PBEsol ΔSCF on r2SCAN+rVV10 geometries run on α-cristobalite SiO2(101) surface with 4.9 single silanol groups per nm², N atom (in C10H31N5Ta; bonded to H, 2 C and Ta) of reacted Ta(NMe2)5 (turned into C10H31N5Ta (with H from the slab, on O)), at a coverage of 0.61/nm² (remark: not checked against measurements; other products may be lower) finished: core-level N 1s binding-energy shift (relative to N bonded to 2 C and Ta in gaseous Ta(NMe2)5, the mean over its unlike such atoms) = 2.11 eV
r2SCAN ΔSCF run on wurtzite AlN (P63mc), O on N's site, charge +1, atom: N with 4 Al at 1.87 to 1.91 Å, 3.1 Å from the defect (remark: such values missed their lab check) finished: core-level N 1s binding-energy shift (relative to the perfect crystal) = 0.60 eV, initial-state part of the N 1s shift (relative to the perfect crystal) = 0.60 eV, final-state (screening) part of the N 1s shift (relative to the perfect crystal) = 0.00 eV
PBEsol ΔSCF on r2SCAN+rVV10 geometries run on GaN(0001) with 3/4 ML of F (1 ML = one per top-layer Ga atom), surface N atom (bonded to 4 Ga; 2.3 Å below the surface's top heavy atom; one of 7 alike) (remark: its lab check passed, but had no case like this; the slab has an unscreened polarization field; the slab's own field lowers the top's lines by roughly 0.2 eV against the substrate's) finished: core-level N 1s binding-energy shift (relative to the substrate's own line) = 0.04 eV
PBEsol ΔSCF on r2SCAN+rVV10 geometries run on bare Ru(0001), N atom (in NH; bonded to H, and to 3 Ru of the surface) of the adsorbed product of the step NH2* → NH* + H* (earlier: NH2 is adsorbed alone), coverage 0.99 per nm² (remark: not checked against measurements; the product may have lower forms) finished: core-level N 1s binding-energy shift (relative to N bonded to 3 H in gaseous NH3, after adding the adsorbate-free surface's work function) = -2.48 eV
r2SCAN ΔSCF on r2SCAN+rVV10 geometries run on clean W(110), N atom (in C2H6N; bonded to 2 C, and to 2 W of the surface) of the adsorbed product of the step SiMe3(NMe2) → SiMe3* + NMe2*, at a coverage of 0.88/nm² (remark: not checked against measurements; the product may have lower forms) finished: core-level N 1s binding-energy shift (relative to N bonded to 2 C and Si in gaseous SiMe3(NMe2), after adding the adsorbate-free surface's work function) = -0.20 eV, initial-state part of the N 1s shift (relative to N bonded to 2 C and Si in gaseous SiMe3(NMe2), after adding the adsorbate-free surface's work function) = 2.72 eV, final-state (screening) part of the N 1s shift (relative to N bonded to 2 C and Si in gaseous SiMe3(NMe2), after adding the adsorbate-free surface's work function) = -2.92 eV
HSE06 ΔSCF on r2SCAN geometries run on diamond cubic silicon, complex formed by nitrogen at an interstitial site and oxygen at an interstitial site, charge -1, atom: N with 3 Si at 1.72 to 1.76 Å, part of the defect (remark: such values missed their lab check; one k-point can split like atoms by about 0.3 eV) finished: core-level N 1s binding-energy shift (relative to N on Si's site at charge -1) = -0.48 eV
r2SCAN ΔSCF on r2SCAN+rVV10 geometries run on bare Cu(111), N atom (bonded to 2 F, and to 2 Cu of the surface) of intact adsorbed NF2, coverage 1.14 per nm² (remark: not checked against measurements) finished: core-level N 1s binding-energy shift (relative to N bonded to 3 H in gaseous NH3, after adding the adsorbate-free surface's work function) = 0.05 eV, initial-state part of the N 1s shift (relative to N bonded to 3 H in gaseous NH3, after adding the adsorbate-free surface's work function) = 5.14 eV, final-state (screening) part of the N 1s shift (relative to N bonded to 3 H in gaseous NH3, after adding the adsorbate-free surface's work function) = -5.09 eV
PBEsol ΔSCF on r2SCAN+rVV10 geometries run on (0001) face of beta-Si3N4 bearing 6.0 NH2 and 6.0 NH species per square nanometre, N atom (in H4HfN2; bonded to 2 H and Hf; one of 2 alike) of the adsorbed product of the step N-H* + N-Hf(NH2)3* → (N)2Hf(NH2)2* + NH3 (earlier: HfCl4 binds at N-H and loses Cl as HCl, then NH3 replaces the grafted group's Cl with NH2, releasing HCl (three times)), at a coverage of 0.67/nm² (remark: not checked against measurements; the product may have lower forms) finished: core-level N 1s binding-energy shift (relative to N bonded to 3 H in gaseous NH3) = -4.07 eV
r2SCAN ΔSCF on r2SCAN+rVV10 geometries run on hydroxylated monoclinic HfO2(-111), with 2.3 terminal OH and 2.3 bridging OH per nm², N atom (in C10H31N5Ta; bonded to 2 C and Ta; one of 4 alike) of reacted Ta(NMe2)5 (turned into C10H31N5Ta (with H from the slab, on Hf and O)), coverage 0.76 per nm² (remark: not checked against measurements; other products may be lower) finished: core-level N 1s binding-energy shift (relative to N bonded to 2 C and Ta in gaseous Ta(NMe2)5, the mean over its unlike such atoms) = -0.55 eV, initial-state part of the N 1s shift (relative to N bonded to 2 C and Ta in gaseous Ta(NMe2)5, the mean over its unlike such atoms) = 0.43 eV, final-state (screening) part of the N 1s shift (relative to N bonded to 2 C and Ta in gaseous Ta(NMe2)5, the mean over its unlike such atoms) = -0.98 eV
PBEsol ΔSCF on r2SCAN+rVV10 geometries run on amorphous InGaZnO4 surface with OH at an areal density of 6.9 nm⁻², N atom (in C11H24N3Zr; bonded to 2 C and Zr) of reacted ZrCp(NMe2)3 (turned into C11H24N3Zr (with H from the slab, on Ga and O)), at a coverage of 0.86/nm² (remark: not checked against measurements; one small patch, and a learned potential made the glass; the surface is metastable, as it has a lower form; other products may be lower) finished: core-level N 1s binding-energy shift (relative to N bonded to 2 C and Zr in gaseous ZrCp(NMe2)3) = 0.46 eV
r2SCAN ΔSCF on r2SCAN+rVV10 geometries run on bare CoSi2(111), ending in a Si-Co-Si trilayer, N atom (bonded to 2 C and Sn, and to Si of the surface; N-C 1.48 to 1.49 Å, N-Sn 2.33 Å, N-surface Si 1.94 Å) of intact adsorbed Sn(NMe2)4, coverage 0.91 per nm² (remark: not checked against measurements; partly dissociated, with a bond stretched by over 18%; at best metastable, as a reacted form is lower) finished: core-level N 1s binding-energy shift (relative to N bonded to 2 C and Sn in gaseous Sn(NMe2)4, after adding the adsorbate-free surface's work function) = 1.11 eV, initial-state part of the N 1s shift (relative to N bonded to 2 C and Sn in gaseous Sn(NMe2)4, after adding the adsorbate-free surface's work function) = 3.44 eV, final-state (screening) part of the N 1s shift (relative to N bonded to 2 C and Sn in gaseous Sn(NMe2)4, after adding the adsorbate-free surface's work function) = -2.33 eV
PBEsol ΔSCF on HSE06 geometries run on epitaxial Al0.25Ga0.75N on GaN(0001) with no misfit strain relaxation, N atom (bonded to 4 Ga at 1.95 Å; 1.0 Å into the Al0.25Ga0.75N from the interface at the Ga face (0001) of GaN) in a stack (remark: atoms' shifts narrowly missed their lab check; one small model of the interface; the alloy is an ordered stand-in; includes this model's interface dipole) finished: core-level N 1s binding-energy shift (relative to the mean line inside the GaN) = 0.02 eV, initial-state part of the N 1s shift (relative to the mean line inside the GaN) = 0.01 eV, final-state (screening) part of the N 1s shift (relative to the mean line inside the GaN) = 0.01 eV
r2SCAN ΔSCF run on zinc-blende gallium arsenide (F-43m), complex formed by nitrogen on the arsenic site and hydrogen at an interstitial site, charge +1, atom: N with 1 H at 1.03 Å and 3 Ga at 2.07 Å, part of the defect (remark: such values missed their lab check; one k-point can split like atoms by about 0.3 eV) finished: core-level N 1s binding-energy shift (relative to N on As's site at charge 0) = 0.81 eV, initial-state part of the N 1s shift (relative to N on As's site at charge 0) = 0.25 eV, final-state (screening) part of the N 1s shift (relative to N on As's site at charge 0) = 0.56 eV
HSE06 ΔSCF on r2SCAN geometries run on cubic BN (boron nitride) (F-43m), complex formed by oxygen on the nitrogen site and hydrogen at an interstitial site, charge 0, atom: N with 4 B at 1.53 to 1.59 Å, 1.9 Å from the defect (remark: such values missed their lab check) finished: core-level N 1s binding-energy shift (relative to the perfect crystal) = -0.22 eV
RPBE ΔSCF on r2SCAN+rVV10 geometries run on bare TiN(100), N atom (in C6H18N3Sn; bonded to 2 C and Sn) of reacted Sn(NMe2)4 (split into C6H18N3Sn (on Ti) and C2H6N (on Ti)), coverage 0.86 per nm² (remark: not checked against measurements; other products may be lower; the hole is probably overscreened in this small cell; a charge-transfer final state, so the main line may lie higher) finished: core-level N 1s binding-energy shift (relative to N bonded to 2 C and Sn in gaseous Sn(NMe2)4, after adding the adsorbate-free surface's work function) = -2.18 eV
LAK ΔSCF on r2SCAN geometries run on metal-insulator-metal stack of monoclinic (010) ZrO2 with (001) TiN electrodes and an additional oxygen dose of 5.5 × 10¹⁴ atoms/cm², N atom (bonded to 1 N at 1.37 Å and 3 Ti at 2.06 to 2.08 Å; bonded to the added N; in the electrode's outer plane) at interstitial N (0.7 Å outside the electrode's outer plane) in a stack (remark: atoms' shifts narrowly missed their lab check; one small model of the interface; includes a wider rearrangement of the stack) finished: core-level N 1s binding-energy shift (relative to the same atom without the defect) = 1.09 eV